compound & symmetry & case & theory & result \\
\hline
titanium tantalum carbide (TiTaC) & P3m1, No. 156 & - & PBEsol & mean density of states in a window of roughly ±0.2 eV centred on E$_F$ 0.967 states/eV per atom; mean Fermi speed 2.702 10⁵ m/s; direction-averaged Drude plasma frequency 4.368 eV; basal-plane Drude plasma energy ħω_p 4.344 eV; Drude plasma energy ħω_p along the c axis 4.415 eV; mean ρ$_0$ × λ over crystal directions 7.991 10⁻¹⁶ Ω m² \\
3R-CaSi2 & R-3m & at 4 GPa & optB88-vdW & mean density of states in a window of roughly ±0.2 eV centred on E$_F$ 0.208 states/eV per atom; mean Fermi speed 4.132 10⁵ m/s; direction-averaged Drude plasma frequency 2.281 eV; Drude plasma energy ħω_p along the c axis 2.831 eV; mean ρ$_0$ × λ over crystal directions 48.51 10⁻¹⁶ Ω m²; product of resistivity and electron mean free path in the ab plane 56.74 10⁻¹⁶ Ω m² \\